Calculated properties

ordered Ba₀.₅Sr₀.₅TaO₃ (space group P4/mmm), strained +3.6% in shear between [001] and [110]
functional: vdW-DF2
density of states within about 0.2 eV of the Fermi level: 0.282 states/eV per atom
energy relative to the unstrained cell: 3.504 meV/atom
shear stress: 2.208 GPa